Simulation summary

Crystal & Space group & Theory & C44 [GPa] & C55 [GPa] & C66 [GPa] & C15 [GPa] & C25 [GPa] & C35 [GPa] \\
\hline
Y₄N₂SeS₂ & C2/m & r2SCAN meta-GGA & 47.7 & 29.8 & 58.7 & -14.2 & -5.5 & -5.0 \\